{"formula": "FrLiMgTe₂", "sg": "I4̄m2, tetragonal", "case": "(100) facet, 13.9 Å thick", "xc": "HISS", "calculated VBM–CBM gap [eV]": 2.83}
{"formula": "Ti₃CrCN₃", "sg": "R3m, rhombohedral", "case": "neutral N vacancy (V_N) (site 2 of 3), cell size N_atoms = 32", "xc": "PBEsol", "mean outward displacement of first-shell atoms from the defect site [angstrom]": 0.052, "maximum host-atom displacement Δr_max [angstrom]": 0.063}